First-principles data

| Crystal | Symmetry | System | Theory | Remark | Result |
|---|---|---|---|---|---|
| YCu2InO4 | P-3m1 | holes | r²SCAN + SOC | The undoped crystal's own electrons and holes change the coefficient by 10 μV/K or more up to 10¹⁸ per cm³ at 600 K and up to 10¹⁹ at 900 K, and the second set's often at heavier doping and lower temperature too. Those values, of which some even have their sign reversed, hang on the gap, and on giving electrons and holes the same relaxation time. r2SCAN usually makes a gap too narrow. HSE06 gives these bands a gap of 1.89 eV | absolute Seebeck coefficient S(T = 300 K) at doping level N = 1e+18 cm⁻³ 806 uV/K; absolute Seebeck coefficient S(T = 300 K) at doping level N = 1e+19 cm⁻³ 608 uV/K; absolute Seebeck coefficient S(T = 300 K) at doping level N = 1e+20 cm⁻³ 410 uV/K; absolute Seebeck coefficient S(T = 300 K) at doping level N = 1e+21 cm⁻³ 214 uV/K |
| La₄S₄Te₃ | C2/m | electrons in the conduction band | r²SCAN + SOC | - | absolute Seebeck coefficient S(T = 300 K) at doping level N = 1e+18 cm⁻³ -635 uV/K; absolute Seebeck coefficient S(T = 300 K) at doping level N = 1e+19 cm⁻³ -438 uV/K; absolute Seebeck coefficient S(T = 300 K) at doping level N = 1e+20 cm⁻³ -250 uV/K; absolute Seebeck coefficient S(T = 300 K) at doping level N = 1e+21 cm⁻³ -62 uV/K |
| antifluorite potassium hexachloroplatinate | - | holes in the valence band | r²SCAN + SOC | - | absolute Seebeck coefficient S(T = 300 K) at doping level N = 1e+18 cm⁻³ 726 uV/K; absolute Seebeck coefficient S(T = 300 K) at doping level N = 1e+19 cm⁻³ 528 uV/K; absolute Seebeck coefficient S(T = 300 K) at doping level N = 1e+20 cm⁻³ 330 uV/K; absolute Seebeck coefficient S(T = 300 K) at doping level N = 1e+21 cm⁻³ 138 uV/K |
| ZnP | Pbca | electrons | r²SCAN + SOC | The undoped crystal's own electrons and holes change the coefficient by 10 μV/K or more up to 10¹⁸ per cm³ at 900 K, and the second set's often at heavier doping and lower temperature too. Those values hang on the gap, and on giving electrons and holes the same relaxation time. r2SCAN usually makes a gap too narrow. HSE06 gives these bands a gap of 1.41 eV | absolute Seebeck coefficient S(T = 300 K) at doping level N = 1e+18 cm⁻³ -532 uV/K; absolute Seebeck coefficient S(T = 300 K) at doping level N = 1e+19 cm⁻³ -336 uV/K; absolute Seebeck coefficient S(T = 300 K) at doping level N = 1e+20 cm⁻³ -153 uV/K; absolute Seebeck coefficient S(T = 300 K) at doping level N = 1e+21 cm⁻³ -49 uV/K |
| Cu2ZrTeS2 | C2/m | electrons | HSE06 + SOC | - | absolute Seebeck coefficient S(T = 300 K) at doping level N = 1e+18 cm⁻³ -472 uV/K; absolute Seebeck coefficient S(T = 300 K) at doping level N = 1e+19 cm⁻³ -277 uV/K; absolute Seebeck coefficient S(T = 300 K) at doping level N = 1e+20 cm⁻³ -110 uV/K; absolute Seebeck coefficient S(T = 300 K) at doping level N = 1e+21 cm⁻³ -10 uV/K |
| HgMg₃Te₄ | P-43m | electrons in the conduction band | r²SCAN + SOC | - | absolute Seebeck coefficient S(T = 300 K) at doping level N = 1e+18 cm⁻³ -317 uV/K; absolute Seebeck coefficient S(T = 300 K) at doping level N = 1e+19 cm⁻³ -147 uV/K; absolute Seebeck coefficient S(T = 300 K) at doping level N = 1e+20 cm⁻³ -44 uV/K |
| Zn3N2 | Ia-3 | electrons | HSE06 + SOC | - | absolute Seebeck coefficient S(T = 300 K) at doping level N = 1e+18 cm⁻³ -201 uV/K; absolute Seebeck coefficient S(T = 300 K) at doping level N = 1e+19 cm⁻³ -66 uV/K |
| F₆Rb₂Th | P-62m | holes in the valence band | r²SCAN + SOC | The holes are so heavy that they may hop rather than move in bands, which the calculation assumes | absolute Seebeck coefficient S(T = 300 K) at doping level N = 1e+18 cm⁻³ 786 uV/K; absolute Seebeck coefficient S(T = 300 K) at doping level N = 1e+19 cm⁻³ 588 uV/K; absolute Seebeck coefficient S(T = 300 K) at doping level N = 1e+20 cm⁻³ 390 uV/K; absolute Seebeck coefficient S(T = 300 K) at doping level N = 1e+21 cm⁻³ 192 uV/K |
| C₆FeN₆Sn₂ | P-3 | electrons in the conduction band | r²SCAN + SOC | - | absolute Seebeck coefficient S(T = 300 K) at doping level N = 1e+18 cm⁻³ -697 uV/K; absolute Seebeck coefficient S(T = 300 K) at doping level N = 1e+19 cm⁻³ -499 uV/K; absolute Seebeck coefficient S(T = 300 K) at doping level N = 1e+20 cm⁻³ -303 uV/K; absolute Seebeck coefficient S(T = 300 K) at doping level N = 1e+21 cm⁻³ -121 uV/K |
| AgZnInF6 | P-31c | electrons | r²SCAN + SOC | - | absolute Seebeck coefficient S(T = 300 K) at doping level N = 1e+18 cm⁻³ -403 uV/K; absolute Seebeck coefficient S(T = 300 K) at doping level N = 1e+19 cm⁻³ -210 uV/K; absolute Seebeck coefficient S(T = 300 K) at doping level N = 1e+20 cm⁻³ -66 uV/K |
| Ag₂GeHgSe₃Te | Cm | electrons in the conduction band | r²SCAN + SOC | The undoped crystal's own electrons and holes change the coefficient by 10 μV/K or more up to 10¹⁸ per cm³ at 300 K, up to 10¹⁹ at 600 K and up to 10¹⁹ at 900 K, and the second set's often at heavier doping and lower temperature too. Those values hang on the gap, and on giving electrons and holes the same relaxation time. r2SCAN usually makes a gap too narrow. HSE06 gives these bands a gap of 0.35 eV | absolute Seebeck coefficient S(T = 300 K) at doping level N = 1e+18 cm⁻³ -71 uV/K; absolute Seebeck coefficient S(T = 300 K) at doping level N = 1e+19 cm⁻³ -58 uV/K; absolute Seebeck coefficient S(T = 300 K) at doping level N = 1e+20 cm⁻³ -47 uV/K |
| Cu2HgSnS4 | I-42m | electrons | r²SCAN + SOC | The undoped crystal's own electrons and holes change the coefficient by 10 μV/K or more up to 10¹⁸ per cm³ at 300 K, up to 10¹⁹ at 600 K and up to 10¹⁹ at 900 K, and the second set's often at heavier doping and lower temperature too. Those values hang on the gap, and on giving electrons and holes the same relaxation time. r2SCAN usually makes a gap too narrow. HSE06 gives these bands a gap of 0.70 eV | absolute Seebeck coefficient S(T = 300 K) at doping level N = 1e+18 cm⁻³ -78 uV/K; absolute Seebeck coefficient S(T = 300 K) at doping level N = 1e+19 cm⁻³ -60 uV/K; absolute Seebeck coefficient S(T = 300 K) at doping level N = 1e+20 cm⁻³ -28 uV/K |